First-principles data

We ran transition-state theory on HSE06-D3(BJ)//r²SCAN+rVV10 on the etch step (*Si)2(*SiBr)SiBr + HF(g) → (*Si)2(*SiBr)SiF + HBr(g) (HF replacing Br) on Si(100)-(2×1), with one Br on each dimer atom (1.18 nm² cell) (remark: r2SCAN+rVV10 missed its lab check on barriers) and found that its log10 of the elementary-step rate per free surface site in s⁻¹ from the gas at p = 1 Torr and T = 25 °C is -14.9, its log10 of the elementary-step rate per free surface site in s⁻¹ from the gas at p = 1 Torr and T = 250 °C is -7.3, its log10 of the elementary-step rate per free surface site in s⁻¹ from the gas at p = 1 Torr and T = 600 °C is -3.1 and its base-10 logarithm of the first-order rate constant in s⁻¹ for reaction of the adsorbed reactant at 25 °C is -6.8.
We ran transition-state theory on HSE06-D3(BJ)//r²SCAN+rVV10 on the reaction O-Si(nPr)Cl2* + H2O → O-SiCl2(OH)* + C3H8 (co-reactant's ligand exchange; following O-H* + Si(nPr)Cl3 → O-Si(nPr)Cl2* + HCl; the grafted Si is bonded to one O of the surface) on hydroxylated (101) surface of α-cristobalite SiO₂, 4.9 OH nm⁻², all single silanols (lateral cell area of 1.63 nm²) (remark: r2SCAN+rVV10 missed its lab check on barriers; a higher saddle may lie on the way) and found that its common logarithm of the barrier-crossing frequency per free site, in s⁻¹, from the gas at 1 Torr and 100 °C is -19.8, its common logarithm of the barrier-crossing frequency per free site, in s⁻¹, from the gas at 1 Torr and 200 °C is -15.3, its common logarithm of the barrier-crossing frequency per free site, in s⁻¹, from the gas at 1 Torr and 300 °C is -12.5, its common logarithm of the barrier-crossing frequency per free site, in s⁻¹, from the gas at 1 Torr and 400 °C is -10.4, its log₁₀ of the first-order rate constant for reaction from the adsorbed state, in s⁻¹, at 100 °C is -18.2 and its log₁₀ of the first-order rate constant for reaction from the adsorbed state, in s⁻¹, at 200 °C is -12.0.